DFT results

- AlAgGeTe₄ in I4̄: r2SCAN+rVV10 bulk modulus 34 GPa
- InKCl₂ in P4/mmm: r2SCAN+rVV10 electron density of states mass 0.72 m_e, effective density of conduction states at 300 K 1.5e+19 per cm³, distance to the next conduction band 0.59 eV, hole mass 0.33 m_e, hole density of states mass 0.50 m_e, effective density of valence states at 300 K 8.9e+18 per cm³
- Zn₂CuF₆ in P2₁/c: r²SCAN electron mass (at 16° from a) 21 m_e
- C₁₄H₈Cl₂N₄O₂ in C2/m: r2SCAN+rVV10 electron mass (at 3° from the normal to the bc plane) 1.9 m_e, electron mass (along b) 2.0 m_e, electron mass (at 3° from c) 20 m_e
- Mo₂VInO₈ in P3̄m1: r2SCAN+U electrons per atom (filled shells, Mo 4d) 3.4, band centre from the valence band top (filled shells, Mo 4d) -5.47 eV, electrons per atom (filled shells, O 2p) 4.8, band centre from the valence band top (filled shells, O 2p) -3.91 eV
- Fe₅P₆TeO₂₄ in P1: r2SCAN+U mean electron effective mass 2.60 electron masses
- ZnRh₄Sr₂Sb₃ in P4̄m2: r²SCAN reflectance (450 nm) 51 %, reflectance (550 nm) 53 %, reflectance (633 nm) 53 %, reflectance (650 nm) 52 %
- AgMg₂Sr₈ in C2/m: r²SCAN field gradient Vzz (Mg) -0.48 ×10²¹ V/m², field gradient's asymmetry (Mg) 0.33, quadrupole coupling size (Mg) 2.30 MHz, highest NQR line (Mg) 0.676 MHz, field gradient Vzz (Ag) 3.87 ×10²¹ V/m², field gradient's asymmetry (Ag) 0.65
- Au₁₁CuSr in C2/m: r²SCAN mean interband ε2 from 800 to 2500 nm 42
- C7H3Cl2N in C2/m: r2SCAN+rVV10 energy above hull 321 meV/atom, cohesive energy 5.22 eV/atom, density 1.71 g/cm³
- Fe(SO4)2 in C2/m: r2SCAN+U+rVV10 mean Bader basin volume (Fe) 7.5 Å³, mean Bader basin volume (S) 3.4 Å³, mean Bader basin volume (O) 14.6 Å³
- Ca8H2As4O in I4/mmm: r²SCAN electrons per atom (filled shells, O 2p) 5.4, band centre from the valence band top (filled shells, O 2p) -3.87 eV
- Pu₂PaRb₃S₆ in C2/m: r2SCAN+rVV10 site moments (Pa) 1.02 μB, site moments (Pu) 4.99 μB
- InZr₂HfC in P4/mmm: r²SCAN quadrupole coupling size (Zr) 96.4 MHz, highest NQR line (Zr) 28.9 MHz, field gradient Vzz (In) -1.38 ×10²¹ V/m², field gradient's asymmetry (In) 0.00, quadrupole coupling size (In) 25.8 MHz, highest NQR line (In) 4.30 MHz
- IrSc₃Na₃O₈ in R3̄m: r²SCAN net magnetic moment 0.07 μB per atom
- YbNbB₂O₆ in R3̄: r²SCAN field gradient Vzz (Nb) 9.98 ×10²¹ V/m², field gradient's asymmetry (Nb) 0.14, quadrupole coupling size (Nb) 77.2 MHz, highest NQR line (Nb) 12.8 MHz, field gradient Vzz (B) 2.74 ×10²¹ V/m², field gradient's asymmetry (B) 0.07